Simulation summary

Formula	Space group	Case	Functional	Remark	Result
wurtzite GaN	-	Ru_Ga, charge 0, spin 1/2, about Cs symmetry, nucleus: Ga with 4 N at 1.95 to 1.96 Å, 3.24 Å from the atom with the most spin, mean of 2 alike	HSE06 hybrid DFT	the isotropic part lacks core polarization	gallium-69 hyperfine parameter along the principal axis of weakest coupling 40.9 MHz; intermediate-magnitude principal value of the ⁶⁹Ga hyperfine tensor 41.4 MHz; largest-magnitude principal value of the ⁶⁹Ga hyperfine tensor 47.3 MHz
TiN(001)/m-HfO₂(010)/TiN(001) (+7.5 O/nm²)	-	N on O's site (1.5 Å into the monoclinic HfO2(010) from the electrode's outer plane; nearest its centre are N at 0.0 Å, Ti at 1.8 Å and Ti at 2.0 Å) in a stack	PBEsol on r²SCAN geometries	atoms' shifts narrowly missed their lab check; one small model of the interface; includes a wider rearrangement of the stack	initial-state N 1s XPS shift produced by the defect at a single atomic site 2.8 Å from its center -0.15 eV; initial-state O 1s XPS shift produced by the defect at a single atomic site 2.8 Å from its center 0.02 eV; initial-state O 1s XPS shift produced by the defect at a single atomic site 2.9 Å from its center -0.48 eV; initial-state N 1s XPS shift produced by the defect at a single atomic site 2.9 Å from its center 0.09 eV; initial-state Ti 2p XPS shift produced by the defect at a single atomic site 2.9 Å from its center 0.02 eV; initial-state ΔBE(O 1s) due to the defect (single atom, lower ΔBE of 2 site types 3.0 Å from defect center) 0.04 eV
ordered Hf₀.₅Zr₀.₅O₂	P1̄, No. 2	Ag_Hf, an ordered alloy	r²SCAN with HSE06 band edges	a further charge may be stable	q_max (stable charge states) 1 e; q_min (lowest stable charge state) -3 e
amorphous GaZnO_x (Ga/Zn = 2/1)	-	O atom (bonded to 2 Ga and 1 Zn; 3.70 Å from the defect) at interstitial H (charge -1; as a hydroxyl; nearest metals Ga at 2.4 Å, Zn at 2.4 Å, Zn at 2.5 Å, Ga at 3.0 Å and Ga at 3.4 Å)	r2SCAN meta-GGA	such values missed their lab check; a learned potential made the glass; metals trap two of the electrons; includes a lasting rearrangement of the glass	nuclear quadrupole coupling constant C_Q of ¹⁷O 4.50 MHz; electric field gradient asymmetry parameter 0.40
(2×1)-reconstructed Si₀.₅Ge₀.₅(100) surface with each dimer atom capped by a single hydrogen atom	-	reaction Si-H* + InMe3 → Si-InMe2* + CH4 (ligand exchange on a hydrogen-ended surface), 1.22 nm² cell	transition-state theory on ωB97M-V//r²SCAN+rVV10 with a CCSD(T) cluster correction	not checked against measurements; one random arrangement of the alloy	log10 k (s⁻¹) for barrier crossing from the adsorbed state, 300 °C 1.1; log10 k (s⁻¹) for barrier crossing from the adsorbed state, 400 °C 2.8
clean Rh(111)	-	C atom (in C5H7O2; bonded to H and 2 C, and to Rh of the surface) of the adsorbed product of the step Cu(acac)2 → Cu(acac)* + acac*, coverage 1.01 per nm²	PBEsol ΔSCF on r²SCAN+rVV10 geometries	its lab check passed, but had no case like this; the product may have lower forms	EB(C 1s) (EF = 0, calibrated to one experimental line) 283.97 eV
alpha-Al2O3	R-3c	La on Al's site, net spin 2 μB at charge +2 and 1 μB at charge +1	r2SCAN meta-GGA	one charge would lose its carrier to a band; such values missed their lab check	Franck–Condon relaxation energy in charge state +2 after a vertical transition from charge state +1 0.55 eV; SHR in charge state +2, from the geometry of charge state +1 8.2; effective mode energy in charge state +2, one-dimensional +2/+1 configuration coordinate 35 meV; Franck–Condon relaxation energy in charge state +1 after a vertical transition from charge state +2 0.59 eV; SHR in charge state +1, from the geometry of charge state +2 8.4; effective mode energy in charge state +1, one-dimensional +2/+1 configuration coordinate 41 meV
GaAl3P4	P-43m	Pt on Al's site, an ordered alloy	r²SCAN with HSE06 band edges	spin-orbit coupling matters here, and is left out; less sure for a partly filled d or f shell	(0/+1) CTL above the VBM 0.74 eV; (0/+1) CTL below the CBM 1.56 eV; (−1/0) CTL above the VBM 1.28 eV; (−1/0) CTL below the CBM 1.03 eV
the second intermediate in the aqueous cleavage of the Si-Si bond of SiF3-SiH2SiH3 (a cluster model of silicon) by HF2⁻	-	3 further explicit waters, etchant at 1 mol/L, associative path; at this point: adduct	ωB97M-V/SMD//B3LYP-D4	-	WBI of the Si–Si bond to the leaving group 0.79; intrinsic atomic orbital (IAO) charge on the Si center 1.72 e; IAO atomic charge on the departing Si atom 0.04 e
zircon-type HfSiO₄	-	Sc_Hf, net spin 1 μB at charge 0 and 0 μB at charge -1	DD-r²SCAN	the same atoms are lower as another defect; such values missed their lab check	vertical photoluminescence energy for electron capture at charge 0 5.85 eV; vertical excitation energy from the VBM to the defect level, initial charge state 0 2.73 eV
amorphous In-Ga oxide (In:Ga = 1:1)	-	O atom (bonded to 1 In and 2 Ga; to 2 In and 1 Ga without the defect; 3.98 Å from the defect) at interstitial H (charge -1; as a hydroxyl; nearest metals Ga at 2.4 Å, In at 2.7 Å, In at 2.8 Å, Ga at 3.0 Å and Ga at 3.1 Å)	LAK on r²SCAN geometries	such values missed their lab check; a learned potential made the glass; it may ionize in a larger cell; metals trap two of the electrons, and in HSE06 such forms are almost never as stable as charge +1	nuclear quadrupole coupling constant C_Q of ¹⁷O 4.26 MHz
H-terminated Si(111) (one H per surface Si atom)	-	etch step (*Si)SiI3 + HI(g) → *SiH + SiI4(g) (HI breaking the last Si-Si back bond; once the site has reacted with 2 HI), 1.15 nm² cell	HSE06-D3(BJ)//r²SCAN+rVV10	not checked against measurements; may include the relief of strain in an etched pit; other bonds change too; the product probably lies well above its usual form	energy of the separated products relative to the separated reactants -0.09 eV